First-principles data

crystal; space group; case; theory; remark; highest phonon wavenumber at q = 0 (without LO–TO splitting) [1/cm]
NbPbSr2O6; P4mm; -; MACE-MPA-0 (machine-learned potential); without LO-TO splitting; 759
CoNiAl2; P4/mmm; at 12 GPa; MEAM (force field); "doubtful: it relaxed to a cell whose proportions differ from the given one's by over 8%; without LO-TO splitting"; 483